DFT results

Cd in solid solution in NiAl in Pm3̄m (chemical-potential range limited by precipitation of the pure elements or by vacancies forming spontaneously, without other compounds as competing phases) was studied in optB86b-vdW on r2SCAN geometries (remark: the same calculation in r2SCAN missed its lab check; this route is in doubt), where its Q (V_Ni mechanism, equilibrium, Ni-rich, from the most stable site) equals 5.71 eV, its activation energy for Al-vacancy-mediated diffusion at equilibrium under Ni-rich conditions, referenced to the most stable site equals 2.52 eV, its activation energy for Ni-vacancy-mediated diffusion at equilibrium under Al-rich conditions, referenced to the most stable site equals 2.52 eV and its Q (V_Al mechanism, equilibrium, Al-rich, from the most stable site) equals 3.58 eV.

Bi in solid solution in Ni₂Al₃ in P3̄m1 (chemical-potential range limited by precipitation of the pure elements or by vacancies forming spontaneously, without other compounds as competing phases) was studied in RPBE on r2SCAN geometries (remark: the same calculation in r2SCAN missed its lab check; this route is in doubt), where its Q (V_Ni mechanism, equilibrium, Ni-rich, from the most stable site) equals 6.38 eV, its activation energy for Al-vacancy-mediated diffusion at equilibrium under Ni-rich conditions, referenced to the most stable site equals 2.33 eV, its activation energy for Ni-vacancy-mediated diffusion at equilibrium under Al-rich conditions, referenced to the most stable site equals 2.41 eV and its Q (V_Al mechanism, equilibrium, Al-rich, from the most stable site) equals 3.33 eV.